CsAuBrCl2 (P4/mmm, tetragonal) by r²SCAN -> formation enthalpy -1.2 eV atom⁻¹
NaLiWO4 (Cmcm, orthorhombic) by GGA-PBE -> formation enthalpy -2.2 eV atom⁻¹
PbThO3 (P4/nmm, tetragonal) by r²SCAN -> formation enthalpy -3.0 eV atom⁻¹
TiNbMo (I4mm, tetragonal) by r²SCAN -> formation enthalpy -0.1 eV atom⁻¹
Na7NbSiS8 (P-4, tetragonal) by r²SCAN -> formation enthalpy -1.2 eV atom⁻¹
Gd3O3N (Cmcm) by r²SCAN -> formation enthalpy -3.1 eV atom⁻¹
MgZr4Nb5 (P4/mmm, tetragonal) by r²SCAN -> formation enthalpy 0.0 eV atom⁻¹
CsGdCdTe3 (Cmcm, orthorhombic) by GGA-PBE -> formation enthalpy -1.1 eV atom⁻¹
GdBi2O4F (R-3m, rhombohedral) by r²SCAN -> formation enthalpy -2.3 eV atom⁻¹
La2Cr2C3 (C2/m) by GGA-PBEsol -> formation enthalpy -0.2 eV atom⁻¹
NaBaSb (P63/mmc, hexagonal) by r²SCAN+rVV10 -> formation enthalpy -1.0 eV atom⁻¹
Mn3S4 (C2/m, monoclinic) by r²SCAN -> formation enthalpy -0.9 eV atom⁻¹
Li4Co3O8 (P4132, cubic) by r²SCAN+U -> formation enthalpy -1.5 eV atom⁻¹
LuRhAs (P-62m, hexagonal) by r²SCAN -> formation enthalpy -1.2 eV atom⁻¹
calcium aluminum silicon nitride (P21, monoclinic) by r²SCAN -> formation enthalpy -1.5 eV atom⁻¹
Rb3I2 (R-3m) by optB86b-vdW -> formation enthalpy -1.2 eV atom⁻¹
CuScSnSe3 (Ama2) by r²SCAN -> formation enthalpy -1.0 eV atom⁻¹
NaEuBO3 (C2/c) by r²SCAN -> formation enthalpy -2.7 eV atom⁻¹
Sr2Cd3I10 (R-3m, rhombohedral) by HSE06+D3 -> formation enthalpy -1.1 eV atom⁻¹
Li2Gd3Mg13Ru2 (P4/mmm, tetragonal) by r²SCAN -> formation enthalpy -0.1 eV atom⁻¹
Ba2ThO4 (I4/mmm, tetragonal) by r²SCAN -> formation enthalpy -3.3 eV atom⁻¹
Li4Sn (Imma, orthorhombic) by r²SCAN -> formation enthalpy -0.3 eV atom⁻¹
MgNiCo3O8 (R-3m, rhombohedral) by r²SCAN -> formation enthalpy -1.4 eV atom⁻¹
Ca2Fe7O11 (P-1, triclinic) by r²SCAN+U -> formation enthalpy -2.0 eV atom⁻¹